DFT results

- RuCoGa2 (#123): r2SCAN+rVV10 formation energy -0.30 eV/atom
- Na3AuSe2 (#167): hybrid DFT (HSE06) (remark: doubtful: it includes the strain energy of another functional's geometry) formation energy -0.98 eV/atom
- Y3InS (#221): hybrid DFT (HSE06) (remark: doubtful: it includes the strain energy of another functional's geometry) formation energy -1.06 eV/atom
- Cr6AlGaN2 (#225): DFT-PBEsol formation energy -0.37 eV/atom